Simulation summary

1. single quintuple layer of Ga₂SSe₂ in the α-In₂Se₃ type with Se-Ga-S-Ga-Se atomic sheets from the bottom, relaxed starting from the polar arrangement, bottom metal 4-fold, top metal 6-fold coordinated: r²SCAN+rVV10 (remark: not checked against measurements) Ga-S distance (Ga with 4 neighbors) 2.20 Å, Ga-Se distance (Ga with 4 neighbors) 2.44 Å, Ga-Se distance (Ga with 6 neighbors) 2.49 Å, Ga-S distance (Ga with 6 neighbors) 2.63 Å